{"compound": "monoclinic H8 K1 N4 Yb1", "space_group": "No. 15", "method": "r2SCAN meta-GGA", "magnetisation [T]": 0.078}
{"compound": "rhombohedral Rb₂KPu₃O₁₂ (rubidium potassium plutonium oxide)", "space_group": "No. 166", "method": "r2SCAN meta-GGA", "magnetisation [T]": 0.037}
{"compound": "TiWCrMn", "space_group": "F-43m", "method": "r2SCAN meta-GGA", "magnetisation [T]": 0.17, "spin polarisation at Fermi level [%]": -73}
{"compound": "monoclinic CrRhCl₆ (chromium rhodium chloride)", "space_group": "No. 5", "method": "r2SCAN+U+rVV10", "magnetisation [T]": 0.20}